First-principles data

Within HSE06 at r²SCAN's lattice, C_As-Te_As in CuAu-I ordered In0.5Ga0.5As (alternating In and Ga (001) layers (actual alloy largely disordered), q = 0, point group Cs) is found to have a ⟨d(C–Ga)⟩ (defect C, 2 neighbors, 64-site cell, 1 k-point) of 2.027 Å.

Within HSE, a regular O atom (as a self-trapping site) near the interface of amorphous HfO2 on amorphous SiO2 (at a depth of 4.6 Å in amorphous HfO2 from interface 2, 2-fold coordinated by Hf) (remark: one site in one model; a metastable level; the defect moves or rebonds away from this site; not converged with the cell's size; this method missed its lab check; includes rebonding) is found to have a vertical transition level relative to the a-HfO2 valence band maximum, q = +2 → +1 of 5.61 eV and an offset ΔQ of the potential energy minima in the configuration coordinate diagram, +2/+1 of 12.6 amu^½ Å.

A Zn atom (with a share of the trapped electrons; neighbours O at 1.96, 1.99 and 2.04 Å; nearest metal Zn at 2.48 Å; 2.11 Å from the defect) at an O vacancy with one H 3.8 Å away (charge -1; as H on metal; the missing O was bonded to 1 In, 1 Ga and 2 Zn; the metals nearest to the vacant site are Zn at 1.6 Å, In at 1.6 Å, Zn at 2.1 Å, Zn at 2.4 Å and Ga at 2.9 Å) in non-crystalline In–Ga–Zn oxide with [In]:[Ga]:[Zn] = 1:1:4 was studied in r²SCAN (remark: a learned potential made the glass; it may ionize in a larger cell; metals trap two of the electrons, and in HSE06 such forms are almost never as stable as charge +1), where its change in s-orbital occupation in the atomic sphere relative to the same atom in the defect-free structure equals 0.07.

The reaction Cl* → Cl(g) (desorption of a radical) at a surface Al atom on otherwise clean AlSb(110) (a neighbouring Sb bears nothing, 1.61 nm² cell) was studied in RPBE//r²SCAN+rVV10 (remark: not checked against measurements), where its desorption energy equals 3.00 eV.

Within harmonic transition-state theory on optB88-vdW//rev-vdW-DF2, dissociation of adsorbed CHCHCHCHCHCH into 2 adsorbed CHCHCH on Ir(100) (remark: the same calculation in rev-vdW-DF2 missed its lab check on barriers) is found to have a log10 of the forward rate coefficient in s⁻¹ at 200 °C of 0.4, a log10 of the forward rate coefficient in s⁻¹ at 300 °C of 2.7, a log10 of the forward rate coefficient in s⁻¹ at 400 °C of 4.4 and a log10(k_rev/s⁻¹) at 300 °C, per site at unit coverages of -1.3.

gaseous SiCl2(OEt) (name: dichloro(ethoxo)silicon) was studied in G0W0@ωB97X-D3(BJ)//ωB97X-D3(BJ) (remark: not checked against measurements), where its vertical ionization energy from occupied level 19 (counted from the HOMO, degenerate levels as one) equals 24.8 eV, its vertical ionization energy from occupied level 20 (counted from the HOMO, degenerate levels as one) equals 25.2 eV, its vertical ionization energy from occupied level 21 (counted from the HOMO, degenerate levels as one) equals 25.8 eV and its vertical ionization energy from occupied level 22 (counted from the HOMO, degenerate levels as one) equals 31.8 eV.

aqueous Ga-P scission with H3PO4 as the etching species (Ga(OH)2(H2O)-PH2 cluster for GaP) (1 additional explicit water molecule(s), 1 M etchant, pathway starting with coordination of the new group to the metal) was studied in r²SCAN-D4/SMD//B3LYP-D4 (remark: this method missed its lab check; the metal has fewer neighbors than in many solids, so may react far more easily than its film; the metal may hold too few waters; ωB97M-V's barriers on metals are below measured ones), where its Gibbs energy of activation at 25 °C taken as the largest increase from the reactants or any preceding minimum equals 45.5 kJ/mol and its log10 of the Eyring rate constant per bond (s⁻¹) at 25 °C and 1 M etchant equals 4.8.

Within rev-vdW-DF2, the NiCl* + H* → Ni* + HCl* step on the Al-terminated (100) facet of NiAl (remark: this method missed its lab check; freeing the products takes more than this barrier; the path's real top is probably higher; only an estimate, as no saddle converged; a reactant or product has no intact minimum) is found to have a ΔE‡ from the separately adsorbed reactants of 2.27 eV.

Within transition-state theory on HSE06-D3(BJ)//r²SCAN+rVV10, the reaction Zn-O-H* + Sn(NMe2)4 → Zn-O-Sn(NMe2)3* + HNMe2 (next cycle's ligand exchange; following O-H* + ZnMe2 → O-ZnMe* + CH4 and then O-ZnMe* + H2O → O-Zn(OH)* + CH4; the grafted Zn is bonded to one O and one OH of the surface) on OH-terminated α-cristobalite SiO2(101) with 4.9 OH nm⁻² as single silanols (A_cell = 1.63 nm²) (remark: r2SCAN+rVV10 missed its lab check on barriers; the barrier may be largely the molecule's release from another site; the products lie above the transition state) is found to have a log10 of the rate constant (s⁻¹) for reaction from the adsorbed state at 100 °C of 7.6, a log10 of the rate constant (s⁻¹) for reaction from the adsorbed state at 200 °C of 8.6, a log10 of the rate constant (s⁻¹) for reaction from the adsorbed state at 300 °C of 9.2 and a log10 of the rate constant (s⁻¹) for reaction from the adsorbed state at 400 °C of 9.7.

Within r²SCAN, an O atom (bonded to 2 Ga and 2 Zn; 2.63 Å from the defect) at interstitial H (charge -1; as H on metal; nearest metals Ga at 1.6 Å, Zn at 2.3 Å, Zn at 2.4 Å, Ga at 2.7 Å and Zn at 3.1 Å) in non-crystalline In–Ga–Zn oxide with [In]:[Ga]:[Zn] = 1:3:2 (remark: not checked against measurements; a learned potential made the glass; usually not the lowest form at this charge; without the cell's charged background, about 0.2 eV higher per unit of positive charge; with the core hole its sign may differ) is found to have an initial-state contribution to the O 1s binding energy shift from the average over O atoms in the defect-free film of 0.31 eV and an initial-state O 1s core-level binding energy shift relative to the same atom in the defect-free structure of -0.18 eV.

H transfer to the surface (Si3H8* → SiH3SiH2SiH2* + H*) on the Si-terminated (112) slab of tetragonal MoSi2 with a preadsorbed Br layer of 6.5 atoms nm⁻² (slab cell with a surface area of 1.24 nm²) was studied in rev-vdW-DF2 (remark: not checked against measurements; the surface itself rearranges; the layer rearranges into a higher form than its reference, and a lower one may exist; the layer has a lower arrangement that the search missed), where its reaction energy relative to isolated adsorbed species, without coadsorbate interactions equals -0.03 eV.

A neutral As atom on N's site in H/GaN(000-1) (three out of four top-layer atoms carry H, 1.05 nm² simulation cell) was studied in r²SCAN+rVV10 (remark: this method missed its lab check), where its segregation energy from the fifth atomic layer to a covered top-layer site (negative if favourable) equals -0.67 eV, its segregation energy from the fifth atomic layer to a threefold top-layer site (negative if favourable) equals -2.71 eV and its segregation energy from the fifth to the third atomic layer (negative if favorable) equals -0.39 eV.

Within LAK on r²SCAN geometries, a Zn atom (bonded to 4 O at 1.97 to 2.12 Å) in a-Ga-Zn-O (cation ratio Ga:Zn = 1:1) (defect-free quenched configuration #8) (remark: such values missed their lab check; a learned potential made the glass; the sign means little, as η is near 1) is found to have a C_Q(⁶⁷Zn) of 19.4 MHz.

Ruddlesden-Popper Sr4Ti3O10 with 2 La for Sr and 2 Sc for Ti in 2 formula units (lowest arrangement found, stress-free, space group P1, the ideal Ruddlesden-Popper cell's axes a ≤ b) was studied in r²SCAN+rVV10 (remark: not checked against measurements; the Ruddlesden-Popper cell can't hold tilts that may lower it; includes local shifts around the defects), where its mean Ti polar displacement ⟨ua⟩ equals 0.010 Å, its mean Ti polar displacement along the b axis equals 0.012 Å and its mean Ti polar displacement ⟨uc⟩ equals 0.026 Å.

Within r²SCAN+rVV10//rev-vdW-DF2, the surface reaction SiH3Cl* → SiH3* + Cl* on silicon-terminated TaSi2(10-12) precovered with 3.9 N(CH3)2/nm² (slab cell with a surface area of 1.53 nm²) (remark: the same calculation in rev-vdW-DF2 missed its lab check on clean surfaces' barriers; a pose with a barely broken bond is lower; an adsorbed state may be short-lived; the layer rearranges into a higher form than its reference, and a lower one may exist) is found to have an activation energy from the adsorbed reactant of 0.98 eV.

solid Ga(C8H11N2)2(Me) (C8H11N2 has SMILES CC(C)N=Cc1ccc[n-]1) (molecular crystal, space group P21/c, Z = 8 in the primitive cell, hypothetical structure based on the Al analogue) was studied in rev-vdW-DF2 (remark: this method missed its lab check on differences between like compounds; this functional's sublimation energies depend on the pseudopotentials), where its electronic energy change on sublimation (no vibrational terms) equals 132.6 kJ/mol, its ΔH_subl at 298 K (est., static energy less 2RT) equals 127.6 kJ/mol, its negative of the intermolecular lattice energy equals 138.3 kJ/mol and its ΔE_relax (isolated molecule, crystal geometry → optimized geometry) equals -5.7 kJ/mol.

Within rev-vdW-DF2, the reaction WCl5* → WCl4* + Cl* on Si-terminated tetragonal WSi2(112) precovered with 7.2 H per nm² (1.24 nm² cell) (remark: this method missed its lab check on clean surfaces' barriers; the surface itself rearranges; the layer rearranges into a higher form than its reference, and a lower one may exist) is found to have an Ea,app (from the gas-phase reactant) of -1.27 eV and a difference in gas-referenced transition-state energy between the covered and clean surfaces (covered − clean) of 1.53 eV.

aqueous W-O scission with H3PO4 as the etching species (WO2(OH)-OWO2OH cluster for WO3) (4 additional explicit H₂O, etchant at 1 mol L⁻¹, path starting with binding of the new group at the metal center) was studied in ωB97M-V/SMD//B3LYP-D4 (remark: this method missed its lab check; includes the metal's uptake of water; the metal may hold too few waters; forms with a further bridge, which can be much lower, were left out), where its E_elec(RC) rel. to isolated reactants equals -134.6 kJ/mol, its electronic energy of INT1 (scissile bond intact, new group other than water bound to the metal) relative to the isolated reactants equals -103.2 kJ/mol, its electronic energy of the second transition state (hydrogen transfer) with respect to the isolated reactants equals -79.4 kJ/mol, its electronic energy of IM2 (uncleaved, with a new non-water group attached to the metal) relative to the sum of the isolated reactant energies equals -131.7 kJ/mol, its E_elec(TS3, H transfer) − ΣE_elec(isolated reactants) equals -84.0 kJ/mol and its ΔE_elec of I3 relative to the reactant asymptote, bond intact and a new group other than water on the metal equals -136.7 kJ/mol.

Within DLPNO-CCSD(T)/CBS//B3LYP-D4 plus ωB97M-V/SMD solvation, the aqueous reaction HF + [SiF3(OAl(OH)3)]⁻ → SiF4 + [Al(OH)4]⁻ (undissociated solutes at 1 mol L⁻¹ in pure water, no explicit solvent molecules) (remark: checked against only a few measurements; the continuum hydrates HF too weakly; continuum solvation is poor at so high a charge) is found to have a ΔG of reaction (25 °C) of 28.3 kJ/mol.

polar o-Hf0.75Zr0.25O2 with 12.5% of the cations replaced by Gd and 3.12% of the O sites left vacant as compensation (fully relaxed, one Hf21Zr7Gd4O62 SQS, uniform switching through the tetragonal P4_2/nmc structure) was studied in r²SCAN (remark: the same calculation in r2SCAN+rVV10 missed its lab check; real films switch at far lower fields), where its ideal coercive field from the steepest point of the switching energy profile, forward equals 9.2 MV/cm and its Ec,int from the path's maximum slope, backward direction equals 2.4 MV/cm.

An O atom (bonded to 3 Ga; 3.73 Å from the defect) at interstitial H (charge -1; as a hydroxyl; nearest metals Ga at 2.5 Å, Ga at 2.6 Å, In at 2.6 Å, Ga at 2.8 Å and In at 2.8 Å) in a-In-Ga-O (cation ratio In:Ga = 1:2) was studied in HSE06 on r²SCAN geometries (remark: such values missed their lab check; a learned potential made the glass; metals trap two of the electrons, and in HSE06 such forms are almost never as stable as charge +1; includes a lasting rearrangement of the glass), where its ¹⁷O C_Q equals 4.98 MHz.

C_O-Y_Hf in o-HfO2 [Pca21] (charge -1, at a 4-fold site of O, C1 symmetry, atom: the defect's C, with 1 O, 3 Hf and 1 Y as neighbours) was studied in r²SCAN, where its Einstein frequency along the stiffest axis (all other atoms fixed) equals 823 cm-1, its Einstein wavenumber along the intermediate principal axis (all other atoms fixed) equals 575 cm-1 and its Einstein wavenumber along the softest principal axis (all other atoms fixed) equals 548 cm-1.

Within ωB97M-V//ωB97X-D3(BJ), the gas-phase ion-pair formation e⁻ + RuH(hfac)(CO)2 → RuH(hfac)(CO)⁻ + CO⁺ + e⁻ (hfac: hexafluoroacetylacetonato) (remark: not checked against measurements) is found to have a thermodynamic energy threshold E_thr at 0 K of 14.01 eV.

cubic SrTiO3 (Pm-3m) with Ta on 6.25% of the Ti sites (1.0×10²¹ cm⁻³) (periodic array of neutral dopants, at the undoped r2SCAN lattice, no spin-orbit coupling) was studied in r²SCAN (remark: not checked against measurements; forms that distort the whole host were lower), where its EF relative to the CB edge (undoped host, equal number of excess electrons, jellium countercharge) equals 0.153 eV.

Within TASK, C in place of O with additional F near the interface of amorphous SiO2 atop amorphous InGaZnO4 in model 2 (at a depth of 6.6 Å in amorphous InGaZnO4 from interface 1) (remark: one site in one model; shallow levels aren't counted; includes a wider rearrangement of the stack) is found to have a stable charge state at the VBM of amorphous InGaZnO4 of 5 e and a thermodynamically stable charge state for EF at the a-InGaZnO4 CBM of 3 e.

P_N-V_N in hexagonal GaN (overall spin moment 1 μB when the defect charge is +2, 0 μB when it is +1) was studied in r²SCAN (remark: one charge is never the lowest (negative U); one charge would lose its carrier to a band; such energies were too low in their lab check), where its classical (Franck-Condon) emission energy for radiative electron capture at charge +2 equals 1.74 eV and its vertical optical ionization energy, hole to the valence band, initial charge state +2 equals 0.63 eV.

Within r²SCAN, the magnesium fluoride MgF2 [P42/mnm] (rutile-type, (010)[001] shear, all other stress components relaxed) (remark: not checked against measurements) is found to have an engineering shear strain γm corresponding to the stress maximum of 37.1 %.

The Co_Zr defect in orthorhombic perovskite PbZrO3 [Pbam] was studied in r²SCAN with HSE06 band edges (remark: such peaks were too low in GaN; this method missed its lab check on levels), where its luminescence band maximum for radiative capture of an electron by the defect with charge -1 equals 1.18 eV.

Within ωB97M-V/SMD//B3LYP-D4, the aqueous reaction Ga(OH)2(H2O)-OSi(OH)3 + HF (Ga–O cleavage, Ga silicate cluster model) (3 additional explicit H₂O, etchant at 1 mol L⁻¹, path starting with binding of the new group at the metal center) (remark: this method missed its lab check; includes the metal's uptake of water; the metal may hold too few waters; forms with a further bridge, which can be much lower, were left out) is found to have an electronic energy change from the isolated reactants to the product complex of -90.2 kJ/mol.

B on Si's site with added H near the interface of pseudomorphic Si0.75Ge0.25 on Si(001) (Si0.75Ge0.25 side of interface 1, d = 7.6 Å) was studied in HISS (remark: one site in one model; one charge is only metastable; the passivant doesn't stay bonded at the defect; the same calculation in HSE06 missed its lab check), where its Fermi level position above the Si0.75Ge0.25 VBM where the stable charge state changes between 0 and -1 equals 2.12 eV and its Fermi level position above the Si0.75Ge0.25 VBM where the stable charge state changes between 0 and -2 equals 1.37 eV.

the elementary step cyclo[C(O)CCH2CHCHCHCHCH]* + O* -> cyclo[C(O)CCH2CHCHCCHCH]* + OH* on the Rh(100) surface was studied in rev-vdW-DF2 (remark: this method missed its lab check; a lower path, on which other bonds change too, may exist), where its ΔE‡ from the separately adsorbed reactants equals 1.34 eV.

A Ga atom (bonded to 4 O; 3.63 Å from the defect) at interstitial H (charge -1; as H on metal; nearest metals Ga at 1.6 Å, Zn at 1.9 Å, Ga at 3.0 Å, Ga at 3.3 Å and Ga at 3.6 Å) in a-Ga-Zn-O (cation ratio Ga:Zn = 2:1) was studied in HSE06 on r²SCAN geometries (remark: such values missed their lab check; a learned potential made the glass; usually not the lowest form at this charge; includes a lasting rearrangement of the glass), where its nuclear quadrupole coupling constant C_Q of ⁷¹Ga equals 11.9 MHz.